DFT results

free-standing (101) slab of polar orthorhombic (Pca21) Hf₀.₅Zr₀.₅O₂ with 7 cation layers, P ∥ c, alternating Hf/Zr planes, unpassivated | HSE06 on r²SCAN+rVV10 geometries (remark: not checked against measurements; it may have no barrier to the lower form; only metastable) | vacuum-level shift on going from the negatively to the positively polarised face: -2.03 eV